Computed values

oxygen diffusing along a symmetric Σ3 (112)[1-10] tilt grain boundary in BCC niobium by PBEsol (remark: the same calculation in r2SCAN missed its lab check) -> energy difference between substitutional O and the most stable state of O there 2.08 eV, relative energy of interstitial O, referenced to the most stable O state there 0.00 eV